{"compound": "CuCo3Ni2S8", "space_group": "R3m", "system": "point defect V_{Ni}^0 (6-fold site), relative to the pure elements, supercell of 28 atoms", "method": "r²SCAN+rVV10", "remark": "doubtful: it includes the strain energy of another functional's geometry", "formation energy [eV]": 3.1}
{"compound": "AgCu4Zn8", "space_group": "C2/m", "system": "point defect H_{i}^0, relative to the pure elements, supercell of 26 atoms", "method": "PET-OMat-S (machine-learned potential)", "formation energy [eV]": 0.8}
{"compound": "Heusler ZrAu2In", "system": "point defect Au_{Zr}^0, relative to the pure elements, supercell of 32 atoms", "method": "DFT-HSE06", "remark": "doubtful: it includes the strain energy of another functional's geometry", "formation energy [eV]": 2.1}
{"compound": "Fe4Pt4Ni", "space_group": "I4/mmm", "system": "(100) surface, 8.1 Å film", "method": "HISS", "remark": "doubtful: it includes the strain energy of another functional's geometry", "surface energy [J/m²]": 2.1}